Pb4S3Se [P2/c, no. 13] by RPBE (remark: doubtful: it includes the strain energy of another functional's geometry) -> energy per atom referenced to the I4/mmm atomic arrangement -2.476 meV atom⁻¹